DFT results

[EAM (force field)] Co4PdNi in P-6m2: lowest optical phonon at the zone centre (negative if imaginary) = 56.96 cm⁻¹
[PBEsol] LuBiO4 in C2/c: lowest optical phonon at the zone centre (negative if imaginary) = 85.69 cm⁻¹
[SevenNet-l3i5 (machine-learned potential)] La3Pt2CuIn3 in P-62m: lowest optical phonon at the zone centre (negative if imaginary) = 59.03 cm⁻¹
[PBEsol] Pt3Bi4Te2 in P31m: lowest optical phonon at the zone centre (negative if imaginary) = 50.37 cm⁻¹
[EAM (force field)] Ni2AuCu in P4mm: lowest optical phonon at the zone centre (negative if imaginary) = 87.98 cm⁻¹
[SevenNet-0 (machine-learned potential)] Zr3PtNi2Zn3 in P-62m: lowest optical phonon at the zone centre (negative if imaginary) = 73.29 cm⁻¹
[PET-OMat-S (machine-learned potential)] SrAu4CuGa2 in R-3m: lowest optical phonon at the zone centre (negative if imaginary) = 25.20 cm⁻¹
[SevenNet-l3i5 (machine-learned potential)] V11Mo in Immm: lowest optical phonon at the zone centre (negative if imaginary) = 74.51 cm⁻¹
[PBEsol] UMn4P2 in P4_2/mnm: lowest optical phonon at the zone centre (negative if imaginary) = 94.61 cm⁻¹
[PET-OMat-S (machine-learned potential)] V5GaAl2 in I4/mmm: lowest optical phonon at the zone centre (negative if imaginary) = 148.6 cm⁻¹
[EAM (force field)] Ta5W4Pd in P4/mmm: lowest optical phonon at the zone centre (negative if imaginary) = 48.94 cm⁻¹
[MACE-MPA-0 (machine-learned potential)] CrPtNi3 in C2/m: lowest optical phonon at the zone centre (negative if imaginary) = 89.65 cm⁻¹